DFT results

We ran DFT-PBE on Be5S4Te in I-4m2 and found that its formation energy is -0.85 eV per atom.
When TiPtTe4 in P2/m is calculated with SCAN (remark: doubtful: it includes the strain energy of another functional's geometry), the formation energy is -0.54 eV per atom.